TaMo3S7Te (Cm, #8)
functional: r2SCAN+D3(BJ)
volume: 19 Å³/atom

Be (P63/mmc), +1.6% biaxial strain in the (0001) plane, other dimensions held
functional: PET-MAD-S 1.6 (machine-learned potential)
lowest optical phonon at the zone centre (negative if imaginary): 459.4 cm⁻¹

ordered Mg0.25Cd0.25Zn0.5O (Amm2, #38)
functional: LDA
theoretical band gap: 0.7 eV

ordered Sn0.1875Ge0.8125 (P3m1, #156)
functional: PBE
formation energy: 0.0 eV/atom